Within r²SCAN, monoclinic Hf₂TiC₂ (No. 12) is found to have a density of 10.16 g/cm³, an energy above competing phases of 50 meV/atom, a cohesive energy of 7.40 eV/atom and a states at Fermi level of 0.33 per eV per atom.

Within PBEsol, hexagonal Ti₃Ge (No. 194) is found to have a density of 5.79 g/cm³, an energy above competing phases of 49 meV/atom and a states at Fermi level of 0.89 per eV per atom.

Within r2SCAN+rVV10, monoclinic Mg₃Se₂S (No. 9) is found to have a density of 2.93 g/cm³, an energy above competing phases of 39 meV/atom and a cohesive energy of 3.83 eV/atom.

Within r²SCAN, tetragonal CsBa₂Bi₂O₇ (No. 107) is found to have a density of 7.36 g/cm³, an energy above competing phases of 8 meV/atom, a cohesive energy of 4.30 eV/atom and a states at Fermi level of 0.10 per eV per atom.

Sc3AgO (I4/mcm) was studied in r²SCAN, where its density equals 5.09 g/cm³, its energy above competing phases equals -72 meV/atom, its cohesive energy equals 5.03 eV/atom and its states at Fermi level equals 0.27 per eV per atom.

Within r²SCAN, LuGaO3 (P63cm) is found to have a density of 8.17 g/cm³, an energy above competing phases of 14 meV/atom and a cohesive energy of 6.08 eV/atom. When LuGaO3 (phase not stated) is measured, the density is 8.8 g/cm³.

Cu2CdSiS4 (Pmn21) was studied in r2SCAN+rVV10, where its density equals 4.35 g/cm³, its energy above competing phases equals -16 meV/atom and its cohesive energy equals 3.98 eV/atom. As measured, it has a density of 4.27 g/cm³ (orthorhombic, X-ray density).

Cu2In2Te3S (C2) was studied in r2SCAN+rVV10, where its density equals 5.86 g/cm³, its energy above competing phases equals 20 meV/atom and its cohesive energy equals 3.41 eV/atom.

Within r²SCAN, Ag2CdSiSeS3 (Cm) is found to have a density of 4.79 g/cm³, an energy above competing phases of 25 meV/atom and a cohesive energy of 3.39 eV/atom.

hexagonal CsNdO₂ (No. 194) was studied in r²SCAN, where its density equals 6.34 g/cm³ and its energy above competing phases equals -66 meV/atom. In the lab, CsNdO2 (β-RbScO2 type, P-6m2) shows a density of 6.28 g/cm³ (powder).

Within r2SCAN+rVV10, MgHg4Se5 (I-4m2) is found to have a density of 7.15 g/cm³, an energy above competing phases of 31 meV/atom and a cohesive energy of 2.30 eV/atom.

cubic Li₂CuSb (No. 216) was studied in r2SCAN+rVV10, where its density equals 5.36 g/cm³, its energy above competing phases equals 32 meV/atom and its cohesive energy equals 3.01 eV/atom.

Within r²SCAN, Hf3Re2Au (P4/mmm) is found to have a density of 16.88 g/cm³, an energy above competing phases of -11 meV/atom, a cohesive energy of 6.74 eV/atom and a states at Fermi level of 0.63 per eV per atom.

tetragonal AgCuCdSnS₄ (No. 82) was studied in r²SCAN, where its density equals 4.84 g/cm³, its energy above competing phases equals 5 meV/atom and its cohesive energy equals 3.36 eV/atom.

Within r2SCAN+rVV10, tetragonal Ga₄GeBi₂Te (No. 121) is found to have a density of 6.47 g/cm³, an energy above competing phases of 22 meV/atom, a cohesive energy of 3.06 eV/atom and a states at Fermi level of 0.00 per eV per atom.

orthorhombic Sr₃Ir (No. 63) was studied in rev-vdW-DF2, where its density equals 5.38 g/cm³, its energy above competing phases equals 3 meV/atom and its states at Fermi level equals 0.62 per eV per atom.

Ag2CdSiS4 (Pc) was studied in r2SCAN+rVV10, where its density equals 4.58 g/cm³, its energy above competing phases equals -10 meV/atom and its cohesive energy equals 3.65 eV/atom.

ScInTe3 (R3m) was studied in r2SCAN+rVV10, where its density equals 5.46 g/cm³, its energy above competing phases equals 12 meV/atom and its cohesive energy equals 3.79 eV/atom.

orthorhombic GdZnSi₃ (No. 65) was studied in r2SCAN+rVV10, where its density equals 5.59 g/cm³, its energy above competing phases equals 214 meV/atom, its cohesive energy equals 4.31 eV/atom and its states at Fermi level equals 0.37 per eV per atom.

triclinic Sr₄SnN₄ (No. 2) was studied in r2SCAN+U, where its density equals 5.01 g/cm³ and its energy above competing phases equals 30 meV/atom.

cubic TaO (No. 221) was studied in PBEsol, where its density equals 13.33 g/cm³, its energy above competing phases equals -11 meV/atom and its states at Fermi level equals 0.31 per eV per atom.

Within r²SCAN, hexagonal Fe₃GaGe₂ (No. 191) is found to have a density of 7.29 g/cm³, an energy above competing phases of 1 meV/atom, a cohesive energy of 4.18 eV/atom and a states at Fermi level of 0.30 per eV per atom.

orthorhombic BaY₂O₄ (No. 62) was studied in r²SCAN, where its density equals 5.77 g/cm³, its energy above competing phases equals -29 meV/atom and its cohesive energy equals 6.68 eV/atom.

ZnInAsTe (I212121) was studied in r²SCAN, where its density equals 5.57 g/cm³, its energy above competing phases equals 38 meV/atom and its cohesive energy equals 2.69 eV/atom.

Within r²SCAN, LiNb3O8 (P21/c) is found to have a density of 4.99 g/cm³, an energy above competing phases of -14 meV/atom and a cohesive energy of 6.50 eV/atom.

Within r²SCAN, orthorhombic SrCu₂GeSe₄ (No. 40) is found to have a density of 5.24 g/cm³, an energy above competing phases of 12 meV/atom and a cohesive energy of 3.76 eV/atom. Measurements on it find a density of 5.279 g/cm³ (orthorhombic, single crystal, from X-ray cell).

Within r²SCAN, orthorhombic ZrSnO₄ (No. 65) is found to have a density of 6.06 g/cm³, an energy above competing phases of 41 meV/atom and a cohesive energy of 6.15 eV/atom.

tetragonal TaAl (No. 123) was studied in r²SCAN, where its density equals 10.43 g/cm³, its energy above competing phases equals 51 meV/atom, its cohesive energy equals 6.05 eV/atom and its states at Fermi level equals 0.37 per eV per atom.

Within rev-vdW-DF2, rhombohedral Th₂IrBr₂ (No. 166) is found to have a density of 8.92 g/cm³, an energy above competing phases of -58 meV/atom and a states at Fermi level of 0.58 per eV per atom.

HgGa2GeAs4 (I-42m) was studied in r2SCAN+rVV10, where its density equals 6.24 g/cm³, its energy above competing phases equals 38 meV/atom and its cohesive energy equals 3.09 eV/atom.

orthorhombic NaGe₃P₃ (No. 26) was studied in r²SCAN, where its density equals 3.48 g/cm³, its energy above competing phases equals -20 meV/atom and its cohesive energy equals 3.49 eV/atom.

Within r²SCAN, rhombohedral TmCuTe₂ (No. 166) is found to have a density of 5.85 g/cm³ and an energy above competing phases of 186 meV/atom.